Computed values

compound, space group, case, theory, remark, result
β-Ga2O3, C2/m, "Ti on Ga's site next to a vacancy of O, on the Ga site with 6 O neighbours at a mean 2.00 Å and the O site with 3 Ga neighbours at a mean 1.87 Å, net spin 1 μB at charge +2 and 0 μB at charge +1, in a metastable form at charge +2", HISS, "one charge is never the lowest (negative U); the pair isn't bound at some charges; the host also self-traps holes; such barriers missed their lab check, and real ones can be far lower", "classical thermal barrier for hole capture from the 1D configuration-coordinate model, starting charge state +1 0.18 eV; Marcus activation energy for hole capture by the defect in charge state +1 0.12 eV"
GaAl3P4, P-43m, "Re on Ga's site, an ordered alloy", r2SCAN, -, "nearest-neighbour distance d_NN of Re (neighbour: P), charge -1 2.33 Å; distance of the Re atom from the lattice site, charge -1 0.07 Å"
a-Ga-Zn-O (cation ratio Ga:Zn = 1:5), -, "O atom (bonded to 4 Zn; to 5 Zn without the defect; 3.14 Å from the defect) at interstitial H (charge +1; as a hydroxyl; nearest metals Zn at 2.3 Å, Zn at 2.3 Å, Zn at 2.4 Å, Zn at 2.6 Å and Zn at 2.9 Å)", r2SCAN, such values missed their lab check; a learned potential made the glass, NQCC C_Q for ¹⁷O -2.78 MHz; η_Q 0.67
"aqueous Sn(OH)-OSnOH + HCl reaction (Sn–O cleavage, SnO cluster model)", -, "3 additional explicit water molecules, 1 M preassociated etchant, incoming ligand binds to the metal first", r²SCAN-D4/SMD//B3LYP-D4, "this method missed its lab check; no saddle was found, so a constrained structure stands in for it; includes the metal's uptake of water; the metal may hold too few waters; forms with a further bridge, which can be much lower, were left out", ΔG(isolated reactants → transition state 2) for cleavage of the Sn–O bond at 25 °C -105.2 kJ mol⁻¹
hexagonal boron nitride, -, "Be_B–Be_B center, at the measured lattice, charge -1, spin 1/2, about C2 symmetry, nucleus: B with 3 N at 1.41 to 1.47 Å, 2.86 Å from the atom with the most spin, mean of 2 alike", HSE06, in a test radical the isotropic part was over 25% off the all-electron value, ¹¹B isotropic HFCC -2.99 MHz; b(¹¹B) (A∥ = a + 2b) 0.57 MHz
amorphous In-Ga-Zn oxide (In:Ga:Zn = 2:1:3), -, "O atom (bonded to 1 In and 2 Zn; 3.71 Å from the defect) at interstitial H (charge -1; as a hydroxyl; nearest metals Zn at 2.4 Å, Ga at 2.4 Å, Zn at 2.4 Å, Zn at 2.7 Å and Ga at 3.1 Å)", r2SCAN, "not checked against measurements; a learned potential made the glass; it may ionize in a larger cell; metals trap two of the electrons, and in HSE06 such forms are almost never as stable as charge +1; without the cell's charged background, about 0.2 eV higher per unit of positive charge; with the core hole its sign may differ", "initial-state chemical shift of the O 1s binding energy from its mean in the defect-free film -0.32 eV; O 1s binding energy shift without final-state effects, relative to the same atom in the absence of the defect -0.12 eV"
a-SiO₂-coated a-InGaZnO₄, -, "O atom (bonded to 1 H at 0.99 Å, 2 Zn at 2.00 to 2.09 Å and 1 In at 2.21 Å; bonded to the added H; 3.4 Å into the amorphous InGaZnO4 from the interface) at interstitial H (charge +1; 2.5 Å into the amorphous InGaZnO4 from the interface) in a stack", PBEsol ΔSCF on HSE06 geometries, atoms' shifts narrowly missed their lab check; one small model of the interface, "E_B(O 1s, with defect) − E_B(O 1s, same atom without defect) 1.40 eV; initial-state contribution to the O 1s core-level shift relative to the same atom without the defect 0.76 eV; final-state (screening) contribution to the O 1s binding energy shift relative to the same atom in the defect-free structure 0.64 eV"
a-In-Zn-O (cation ratio In:Zn = 5:1), -, "O atom (neighbours Zn at 2.00 Å (which has 4 O), In at 2.03 Å (5 O), In at 2.23 Å (6 O), In at 2.39 Å (6 O); 2.11 Å from the defect) at an O vacancy (charge +2; the missing O was bonded to 4 In; nearest metals In at 1.8 Å, In at 2.4 Å, In at 2.9 Å, In at 3.0 Å and Zn at 3.2 Å)", LAK with a full core hole on r²SCAN geometries, such values missed their lab check; a learned potential made the glass, defect-induced shift of the same atom's O K-edge onset -0.38 eV; O K-edge XAS spectral centroid relative to that of the same atom in the absence of the defect -0.33 eV
low quartz (silica), -, "Bᵢ center, spin-polarized, total moment 1 μB at charge state +2 and 0 μB at charge state +1, not the lowest-energy structure but a metastable one at charge state +2", r2SCAN, one charge is never the lowest (negative U), "mass-weighted lattice relaxation ΔQ between the +2 and +1 charge states 3.66 amu^½ Å; largest atom displacement on changing charge state, +2/+1 0.32 Å"
molybdenum, "Im3̄m, no. 229", solute Be atoms, optB86b-vdW on r²SCAN geometries, the same calculation in r2SCAN missed its lab check on differences between solutes, "equilibrium E_a for diffusion via vacancies, from the ground-state site 4.07 eV"
Ir_Ti defect at a depth of 4.6 Å in Si/Ti-terminated C54-TiSi₂(131), -, c > b > a cell setting, RPBE on rescaled rev-vdW-DF2 geometries, the same calculation in rev-vdW-DF2 missed its lab check on pure metals, "substitutional formation energy E_form (Ir supplied by solid iridium, Ti removed to solid titanium) 0.40 eV"
osmium, "P6₃/mmc, no. 194", [101̄0] tensile deformation with full transverse and shear relaxation, r2SCAN, -, true tensile stress at 1% strain 6.62 GPa; true tensile stress at 2.5% strain 15.6 GPa; true tensile stress at 5% strain 28.3 GPa; true tensile stress at 7.5% strain 38.3 GPa; true tensile stress at 10% strain 45.7 GPa; true tensile stress at 12.5% strain 50.6 GPa